HSE06+D3(BJ) gives As₄O₂Se₃S in P1 (remark: doubtful: the cell and its end members may not have kept one structure) a ΔE_mix vs. P1 As₂OS₂ and P1 As₂OSe₂ of 21.18 meV per atom.
rVV10 predicts that As4O2SeS3 in P1 (remark: doubtful: the cell and its end members may not have kept one structure) has a ΔE_mix vs. P1 As₂OS₂ and P1 As₂OSe₂ of 4.627 meV per atom.